Calculated properties

According to HSE06-D3(BJ)//r2SCAN+rVV10 with a CCSD(T) cluster correction, the etch step (*O)3Si(CH3) + H(g) → (*O)3Si(CH2•) + H2(g) (H• taking H) on (101)-oriented α-cristobalite SiO2 with 4.9 single surface silanol groups per square nanometer (lateral cell size: 1.63 nm²) (remark: this method missed its lab check on barriers; semilocal DFT tends to lower or remove radicals' barriers) has an activation barrier (from the adsorbed state) of 0.51 eV, a transition-state energy (relative to the separated reactants) of 0.48 eV, a reverse barrier (from the adsorbed products) of 0.57 eV and an overall barrier (largest rise from any state to a later one, desorption included) of 0.51 eV. According to RPBE//r2SCAN+rVV10, the reaction Ru(cymene)(chd) → Ru(cymene)* + chd* (with further changes of bonds; Ru(cymene)(chd) = (1,3-cyclohexadiene)(p-cymene)ruthenium) on bare C54-TiSi2(001) (1.57 nm² cell) (remark: r2SCAN+rVV10 missed its lab check on barriers; a higher saddle may lie on the way; the adsorbed molecule has a nearly broken bond; the slab has a lower form) has an activation barrier (from the adsorbed state) of 0.03 eV. At the r2SCAN+rVV10 level, the reaction AsH3(g) → AsH2* + H* (dissociative adsorption; AsH2 goes to the Ga atom and H to the As atom) at the two atoms of one dimer (bare Ga and bare As) on clean (001) surface of GaAs in the c(4×4)α reconstruction (central dimer of the block, 1.28 nm² surface cell) (remark: this method missed its lab check on barriers) shows an activation barrier (from the adsorbed state) of 1.18 eV, a transition-state energy (relative to the separated reactants) of 0.53 eV and a reverse barrier of 1.19 eV. According to HSE06-D3(BJ)//r2SCAN+rVV10, the etch step (*Si)2(*SiF)SiF + HF(g) → (*Si)2SiF2 + *SiHF (HF breaking the Si-Si dimer bond; doped with As; As in place of a subsurface Si, two bonds from the site) on Si(100)(2×1) with two F atoms per dimer (one on each Si) (lateral cell size: 1.18 nm²) (remark: r2SCAN+rVV10 missed its lab check on barriers; a state is metallic, and so sensitive to the k-mesh; for very heavy doping, and the dopant's effect is uncertain by about 0.1 eV; its electronic state is in doubt) has an activation barrier (from the adsorbed state) of 1.64 eV, a transition-state energy (relative to the separated reactants) of 1.32 eV and a reverse barrier of 2.60 eV. At the rev-vdW-DF2//r2SCAN+rVV10 level, the reaction Si (adatom) + Ge (top layer) → Si (top layer) + Ge (adatom) (an adatom's exchange into the top layer) on bare germanium (001) wafer surface, 2×1 reconstructed (2.56 nm² simulation cell) (remark: not checked against measurements) shows an activation barrier of 0.61 eV and a reverse barrier of 0.75 eV. According to HSE06-D3(BJ)//r2SCAN+rVV10, the reaction Sn (second layer) + Ge (top layer) → Sn (top layer) + Ge (second layer) (direct exchange between the top two layers; the two bonded atoms swap places directly, with no adatom or vacancy to help) on clean Si(001)-(2×1) with a top layer of Ge (2.36 nm² simulation cell) (remark: not checked against measurements; a bare dimer is flat rather than buckled in some state) has an activation barrier of 1.28 eV, a reverse barrier of 1.51 eV and an overall barrier (largest rise from any state to a later one) of 1.28 eV. According to r2SCAN+rVV10, the etch step ClF3(g) → Cl (on 3 W) + F (on 1 W) + 2 F (each on 2 W) (ClF3 breaking its Cl-F bond) on bare W(110) (1.13 nm² cell) (remark: not checked against measurements; no saddle was found) has an activation barrier (from the start of the path) of 0.00 eV. According to rev-vdW-DF2//r2SCAN+rVV10, the etch step *MoO2Cl + *Cl → MoO2Cl2(g) (the Mo is an adatom, and takes Cl from the terrace) on Mo(110) bearing 0.9 terrace Cl per nm² (in-plane supercell area: 1.12 nm2) (remark: not checked against measurements; a higher saddle may lie on the way) has an activation barrier of 0.66 eV, a reverse barrier (from the adsorbed products) of 0.05 eV and an overall barrier (largest rise from any state to a later one, desorption included) of 5.43 eV. At the r2SCAN+rVV10 level, the reaction [CH3O]* + Ru(EtCp)2 → EtCp* + [CH3O]Ru(EtCp) (Ru(EtCp)2 = bis(ethylcyclopentadienyl)ruthenium) at a full inhibitor layer of trimethoxy(propyl)silane (bound by Si(nPr)(OMe)3 → SiC5H13O2* + CH3O*; 1.7 per nm²) on bare TiN(100) slab (1.78 nm² periodic slab model) (remark: not checked against measurements; from a constrained structure, not a true saddle; its electronic state is in doubt) shows an activation barrier (from the adsorbed state) of 6.20 eV. According to optB88-vdW//r2SCAN+rVV10, the reaction Mo(MeCp)(CO)2(NO) → C8H6MoNO3* + H* (by C-H scission; Mo(MeCp)(CO)2(NO) = dicarbonyl(methylcyclopentadienyl)(nitrosyl)molybdenum) on OH-covered Cu2O(100) (5.6 bridging OH per nm²), a model for native Cu oxide (1.43 nm² periodic slab model) (remark: r2SCAN+rVV10 missed its lab check on barriers; a lower path may exist) has an activation barrier (from the adsorbed state) of 1.78 eV and a transition-state energy (relative to the separated reactants) of 0.84 eV. At the ωB97M-V//r2SCAN+rVV10 level, the reaction C4H10O3P* + H2 → BuPO3H2 + H* at a full inhibitor layer of butylphosphonic acid (bound by BuPO3H2 + OH* → PC4H10O3* + H2O; 3.3 per nm²) on amorphous HfO2 with 6.7 OH per nm² (1.19 nm² cell) (remark: r2SCAN+rVV10 missed its lab check on layers' densities and losses; one patch of a glass that a learned potential made) shows an activation barrier (from the adsorbed state) of 1.82 eV, a transition-state energy (relative to the separated reactants) of 1.79 eV and a reaction energy (from the separated reactants to the separated products) of 3.80 eV. At the rev-vdW-DF2//r2SCAN+rVV10 level, the reaction SiH4(g) → SiH3* + H* (dissociative adsorption; SiH3 goes to the N atom and H to the Ga atom) at two bonded surface atoms (bare Ga and bare N) on clean (10-10) face of GaN (1.32 nm² simulation cell) (remark: r2SCAN+rVV10 missed its lab check on barriers) shows an activation barrier (from the adsorbed state) of 0.24 eV, a transition-state energy (relative to the separated reactants) of -0.16 eV, a reverse barrier of 2.12 eV and an overall barrier (largest rise from any state to a later one) of 0.24 eV.